Formula  Space group  System  lab value  Functional  Theoretical band gap [eV]
Ca2F7Lu  Imm2  -  -  HSE06 hybrid DFT  8.45
CrMoO3  R-3  -  -  r2SCANh  2.08
K2MoO3S  C2/m  -  -  HSE06 hybrid DFT  4.03
Na3Ni2O6Sb  Fddd  -  -  r2SCAN meta-GGA  2.79
P2Ra2Zn  Ibam  -  -  HSE06 hybrid DFT  1.27
Ca2K2OTe2  I4/mmm  -  -  HSE06 hybrid DFT  3.88
AgCl6FeRb2  C2/m  -  -  r2SCAN+U+rVV10  1.12
GaSe  C2/m  -  GaSe (ε): band gap = 2.0 eV (298 K, direct)  DD-r2SCANH with spin-orbit coupling  2.69
CrGeTe3  R-3  -  band gap = 0.6 eV (indirect, approximate)  r2SCAN+rVV10  0.59
B2O6SnZn  R-3  -  -  HSE06 hybrid DFT  5.17
Ag2Cs12S5  Imm2  -  -  GGA-PBE  1.78
AlGe2O6Rb  C2/m  -  -  r2SCAN meta-GGA  4.74
C15 Al2Ca  Fd-3m  -  -  GGA-PBE  0.00
CoNa4S4  P-421c  -  -  r2SCAN meta-GGA  0.64
α-GaGeTe  -  -  -  HSE06 hybrid DFT  0.87
B2O6Rb2Ti  R-3m  spin-restricted  -  r2SCAN+rVV10  2.31
AgI3K2  Pnma  -  -  HSEsol  3.64
LiNSn  P3m1  -  -  HSE06 hybrid DFT  1.17
Ag2AsCs  I41/amd  -  -  HSEsol  1.39
Bi2CuO4  I4cm  -  Bi2CuO4 (P4/ncc): band gap = 1.75 eV  r2SCAN meta-GGA  1.44
In2Te5Zn2  C2  -  -  HSE06 hybrid DFT  1.70
K2Pt3S4  Fmmm  -  -  HSE06 hybrid DFT  2.24
ClF3O2  Pnma  -  -  r2SCAN meta-GGA  3.83
Li2P2Si  Cc  -  -  DD-r2SCANH  2.65